Computed values

Compound, Space group, System, Method, Remark, Result
gas-phase reaction Cu(acac)(thf) → Cu(acac) + THF, -, "acac: acetylacetonato, thf: tetrahydrofuran", a collision-limit estimate on CCSD(T)//PBE0-D3(BJ), not checked against measurements, "log10(k∞,max/s⁻¹) at 200 °C 7.7; log10(k∞,max/s⁻¹) at 300 °C 9.5; log10(k∞,max/s⁻¹) at 400 °C 10.8"
RuAl(110) (clean surface), -, "C atom (bonded to 3 H and N; one of 6 alike) of intact adsorbed Al(NMe2)3, adsorption density 1.00 nm⁻²", r2SCAN on r2SCAN+rVV10 geometries, -, "initial-state Bader charge of C (no core hole) 0.31 e; Bader charge on C in the core-hole state, including the charge of the hole -0.79 e; Bader electron gain ΔN of the adsorbate in response to core ionization (overestimates the transferred charge) 0.54; initial-state ΔBE(C 1s) range across like atoms (max − min) 0.20 eV"
gas-phase dissociative ionization e⁻ + Hf(NMe2) → Hf + NMe2⁺ + 2 e⁻, -, -, r2SCAN-D4//ωB97X-D3(BJ), "not checked against measurements; an atom's spin-orbit lowering may be too small; a ground state's spin is unsure; the ion is taken intact, though it has a lower isomer", thermodynamic threshold (T = 0 K) 12.46 eV
layer of adsorbed OH on Si-terminated HfSi(210) (lattice parameters b < c < a), -, lateral cell area: 1.07 nm², optB88-vdW//rev-vdW-DF2, not checked against measurements; lies above a mixture of thinner and denser layers in rev-vdW-DF2, "average formation energy per adsorbate at a coverage of 5.6 nm⁻², relative to gas-phase H2O and H2 -1.23 eV; average formation energy per adsorbate at a coverage of 11.2 nm⁻², relative to gas-phase H2O and H2 -1.03 eV"
non-crystalline InGaZnO4 carrying 6.9 OH per nm² of surface, -, "surface Zn atom (bonded to 3 O, and to S of the adsorbate; 3.3 Å below the adsorbate-free surface's top heavy atom) beside reacted H2S (split into SH (on Zn) and H (on O)), adsorption density 0.86 nm⁻²", PBEsol ΔSCF on r2SCAN+rVV10 geometries, "its lab check passed, but had no case like this; one small patch, and a learned potential made the glass; the surface is metastable, as it has a lower form; other products may be lower", ΔBE(Zn 2p3/2) vs. the substrate peak 0.09 eV
CHCNC(ads) → CHC(ads) + CN(ads) on mixed-terminated (Al/Ir) IrAl(110), -, -, optB88-vdW//rev-vdW-DF2, the same calculation in rev-vdW-DF2 missed its lab check, Ea from the adsorbed reactant 0.25 eV
gaseous Ga(hfac)3, -, hfac: hexafluoroacetylacetonato, PBE0-D3(BJ), -, "magnitude of the dipole moment 0.14 D; highest occupied molecular orbital eigenvalue, ε_HOMO -8.46 eV; calculated HOMO–LUMO gap 5.01 eV; vibrational zero-point energy 535.0 kJ mol⁻¹; molar entropy under standard conditions of pressure, 298 K 949 J/(mol K); wavenumber of the strongest IR-active mode in the harmonic approximation 1246 cm-1"
(10-10) surface of β-Si3N4 covered by 4.5 NH2 and 4.5 NH per nm², -, "reaction NH2* + HCOOH → O2CH* + NH3 (surface group's replacement), lateral cell area of 1.32 nm²", ωB97M-V//r2SCAN+rVV10, not checked against measurements; a barrierless path may exist, Ea from the adsorbed state 0.92 eV; ΔE‡ measured from the infinitely separated reactants 0.11 eV; activation energy of the reverse reaction starting from the adsorbed products 1.06 eV
a-InGaZnO (In:Ga:Zn = 10:1:1), -, "O atom (bonded to 3 In at 2.03 to 2.19 Å), quenched structure 3, no defects", LAK on r2SCAN geometries, such values missed their lab check; a learned potential made the glass, ¹⁷O quadrupole coupling C_Q (eQV_zz/h) 3.16 MHz
gas-phase dissociative ionization e⁻ + GaCl2(NEtMe) → GaCl(NEtMe)⁺ + Cl + 2 e⁻, -, -, B2GP-PLYP-D3(BJ)//ωB97X-D3(BJ), not checked against measurements, thermodynamic threshold (T = 0 K) 11.24 eV
H2 on Si-terminated tetragonal MoSi2(112) at an initial Si adatom coverage of 16.9 × 10¹⁴ cm⁻², -, lateral cell area: 1.24 nm², RPBE//rev-vdW-DF2, the same calculation in rev-vdW-DF2 missed its lab check on clean surfaces; the surface itself rearranges; the layer rearranges into a lower form than its reference; the layer has a lower arrangement that the search missed, chemisorption or physisorption energy (negative if bound) 0.04 eV; shift in adsorption energy vs. the clean surface (positive if weaker) 0.02 eV
"initially bare Si0.5Ge0.5(100), with buckled dimers (p(2×2)), after adsorbing 4.9 HCl per nm²", -, 1.23 nm² cell, r2SCAN+rVV10, "a rebuilt layer, which a real surface needn't reach; one random arrangement of the alloy", no. of broken back bonds (whole cell) 5
germanium-alloyed rutile TiO2 containing 1 Ge in place of Ti per 8 formula units, -, "(110)-oriented film under -2% epitaxial strain, C2/m symmetry, axes of the ideal rutile cell, a ≤ b", PBEsol on r2SCAN+rVV10 geometries, this method missed its lab check; for one orientation of the dopants, "ε∞,aa 6.55; b-axis optical permittivity 6.55; ε∞ along c 7.83"
monoclinic zirconia, "P21/c, #14", "Al_Zr center, charge +1, spin 1, about C1 symmetry, nucleus: O with 1 Al at 2.00 Å and 3 Zr at 2.13 to 2.36 Å, 2.89 Å from the atom with the most spin", hybrid DFT (HSE06), "a lower, rearranged state exists", oxygen-17 hyperfine interaction tensor eigenvalue closest to zero 0.96 MHz; ¹⁷O HFC principal value Aii (second largest in magnitude) -1.24 MHz; largest-magnitude principal value of the ¹⁷O hyperfine tensor -9.45 MHz; core correction A1c to the ¹⁷O Fermi-contact hyperfine coupling 3.25 MHz
a free-standing (001) film of 10 cation layers cut from rutile (P42/mnm) TiO2, -, "2×2 cell, with 4 H2O taken up on each face per 84 Å² cell", r2SCAN+rVV10, not checked against measurements, ⟨M–O⟩ bond length of 2-coordinated surface O atoms 1.82 Å; mean Bader charge qB of μ_2-O at the surface -1.08 e; average bond length of surface OH bonded to 1 metal atom 1.88 Å; net Bader charge averaged over surface OH units each bonded to 1 metal ion -0.60 e; ⟨M–OH⟩ bond length for surface OH shared by 2 metal centers 2.02 Å; average Bader charge per surface OH group with 2 cation neighbors -0.64 e
amorphous In-Ga oxide (In:Ga = 2:1), -, "O atom (bonded to 2 In and 2 Ga; 3.66 Å from the defect) at an O vacancy holding one H (charge +1; as H on metal; the missing O was bonded to 3 In and 1 Ga; nearest metals In at 2.1 Å, Ga at 2.1 Å, In at 2.4 Å, In at 2.6 Å and In at 3.3 Å)", LAK on r2SCAN geometries, such values missed their lab check; a learned potential made the glass, ¹⁷O quadrupole coupling C_Q (eQV_zz/h) -1.88 MHz